First-principles data

- InGaS3 (P63/mmc): MACE-MPA-0 (machine-learned potential) G_Hill 27.68 GPa, Hill Young's modulus EH 74.34 GPa, C11 112.0 GPa, C12 77.89 GPa, C13 45.94 GPa, C33 146.7 GPa
- Hf3MgN (Pm-3m): SevenNet-0 (machine-learned potential) G_Hill 62.12 GPa, Hill Young's modulus EH 164.2 GPa, C11 292.5 GPa, C12 84.28 GPa, C44 43.36 GPa, ν_VRH 0.322